First-principles data

crystal; symmetry; system; method; remark; Fermi contact hyperfine parameter a of ¹¹⁵In [MHz]; anisotropic ¹¹⁵In hyperfine interaction constant b (A∥ = a + 2b) [MHz]
bixbyite In2O3; Ia-3; Mo on In's site next to Si on In's site, charge +2, spin 1, on the In site with 6 O at a mean 2.19 Å and the In site with 6 O at a mean 2.19 Å, about C1 symmetry, nucleus: In with 6 O at 2.16 to 2.33 Å, 3.41 Å from the atom with the most spin; PBEsol on HSE06 geometries; the isotropic part lacks core polarization; 170; 1.26
InP; -; phosphorus-on-indium antisite adjacent to a phosphorus-on-indium antisite, charge -1, spin 1/2, about C1 symmetry, nucleus: In with 4 P at 2.55 to 2.58 Å, 3.83 Å from the atom with the most spin; r²SCAN on HSE06 geometries; "this charge is never the stable one; the isotropic part lacks core polarization; in a test radical the isotropic part was over 25% off the all-electron value"; 193; 5.84